Simulation summary

With MACE-MPA-0+D3(BJ) (machine-learned potential), we obtain for the scandium hafnium zirconium oxide Sc4HfZrO10 (Amm2, No. 38) an atomic volume of 14 Å3/atom.

Calculations on ScTaP2Cl2 (P2/m) with rev-vdW-DF2 yield an atomic volume of 21 Å3/atom.

With DFT-PBE, we obtain for ordered Cd0.5Zn0.5S (P3m1, No. 156) (-1% (11-20) biaxial strain) an atomic volume of 23 Å3/atom.

Calculations on PtNiCu6 (P4/mmm) (+3% biaxial strain in the (001) plane) with EAM (force field) yield an atomic volume of 12 Å3/atom.

With DFT-PBE, we obtain for the magnesium lanthanum tungsten oxide MgLa2WO6 (R-3, No. 148) an atomic volume of 13 Å3/atom.

With r2SCAN+D3(BJ), we obtain for ordered Ta0.25Nb0.75S2 (P-6m2, No. 187) an atomic volume of 20 Å3/atom.

With optB88-vdW, we obtain for Hf2WSiO8 (P3m1, No. 156) (at 2 gigapascals) an atomic volume of 25 Å3/atom.

Calculations on TiGeO4 (P-4m2) (at 2 GPa) with rigid-ion Morse (force field) yield an atomic volume of 11 Å3/atom.